{"formula": "rock-salt ZrN", "sg": "Fm-3m", "case": "(001) surface, 4.6 Å film", "xc": "DFT (PBEsol)", "surface energy per unit area [J/m^2]": 1.66}